AlAs₃Ga₂ [Imm2, No. 44] by PBE+D3 → electron effective mass 0.05 electron masses